First-principles data

thermal ALD of RhAl on Al/Rh-terminated RhAl(110) from [RhCl(CO)2]2, then AlI3, then H2, doses: 10 Pa for 2 s then 100 Pa for 10 s then 100 Pa for 10 s, with 5 s purges by a mean-field microkinetic model on optB88-vdW//rev-vdW-DF2 (worse than guessing on published processes) (remark: this model missed its lab check; growth from the precursor alone may be false; the model has no sink for the precursor's carbon, so any that stays limits growth; unlimited, CVD-like growth from an endless supply of gas; the amount may depend on the film's assumed reach) => net Al deposition per ALD cycle at 300 °C 30 atoms/nm², net Rh deposition per ALD cycle at 300 °C 30 atoms/nm², net Al deposition per ALD cycle at 400 °C 140 atoms/nm², net Rh deposition per ALD cycle at 400 °C 140 atoms/nm²
thermal ALD of RuAl on Al-terminated RuAl(100) from Ru(C6H6)(chd), then Al(CH3)3, doses: 10 Pa for 2 s then 100 Pa for 10 s, with 5 s purges, chd: 1,3-cyclohexadiene by a mean-field microkinetic model on r2SCAN+rVV10//rev-vdW-DF2 (worse than guessing on published processes) (remark: this model missed its lab check; growth from the precursor alone may be false; the model has no sink for the precursor's carbon, so any that stays limits growth; no growth of RuAl, with solid C favoured; that may be false, as this functional puts deposition too far uphill; the co-reactant alone keeps depositing its own metal; not yet steady) => net Al deposition per ALD cycle at 300 °C 0.78 atoms/nm², net Ru deposition per ALD cycle at 300 °C 0.00 atoms/nm²